First-principles data

Task: estimate the DFT (PBEsol) result for NaZnCdInS4 (P1) (P1 order with 80% unlike pairs) (remark: doubtful: it relaxed to a cell whose proportions differ from the given one's by over 8%).
Answer: mean electron effective mass 0.16 electron masses

Q: What does hybrid DFT (HSE06) give for the sodium selenide Na2Se5 (C2/m)?
A: The mean electron effective mass is 0.28 electron masses.

Q: What does DFT (LDA) give for C4H6N2O4 (P-1) (at 1 GPa) (remark: doubtful)?
A: The mean electron effective mass is 5.37 electron masses.

Task: estimate the r2SCAN+D4 result for the rubidium uranium oxide Rb2UO4 (Cmmm) (remark: doubtful).
Answer: mean electron effective mass 7.50 electron masses

Task: estimate the DFT (r2SCAN) result for Pb2Zn3STe4 (R3m).
Answer: mean electron effective mass 0.70 electron masses

Q: What does DFT (PBEsol) give for Rb2K2CdBi2 intermetallic (R-3m) ((10-10) biaxial strain, ε = +1%)?
A: The mean electron effective mass is 0.17 electron masses.

Task: estimate the DFT (PBEsol) result for CdSiO3 (P2_1/c) (-1% uniaxial strain parallel to [010]).
Answer: mean electron effective mass 0.37 electron masses

Q: What does DFT (PBEsol) give for KAgTlAlS4 (I-4)?
A: The mean electron effective mass is 0.26 electron masses.

Task: estimate the rVV10 result for C12H10Cl2ZnN2O4 (P-1).
Answer: mean electron effective mass 2.72 electron masses

Task: estimate the HSE12s result for the magnesium lead manganese telluride MgPbMn2Te4 (R3m) (remark: not the ground state).
Answer: mean electron effective mass 0.60 electron masses

Task: estimate the r2SCAN+D3(BJ) result for LaInCl6 (C2/c) (on the lattice of YInCl6).
Answer: mean electron effective mass 0.93 electron masses

Task: estimate the rVV10 result for C18H10S4 (P-1) (at 6 GPa).
Answer: mean electron effective mass 0.60 electron masses

Q: What does DFT (r2SCAN) give for Cd2GeSiP4 (I-4)?
A: The mean electron effective mass is 0.26 electron masses.

Task: estimate the DFT (r2SCAN) result for Mg4HfSiO8 (P3m1).
Answer: mean electron effective mass 0.44 electron masses

Task: estimate the DFT (LDA) result for MgZnPbTiO6 (R3) (same cell size and shape as MgZnPbMnO6).
Answer: mean electron effective mass 0.48 electron masses

Task: estimate the DFT (PBEsol) result for antipolar orthorhombic HfO2 (+4.5% shear, axes [001] and [010]).
Answer: mean electron effective mass 1.18 electron masses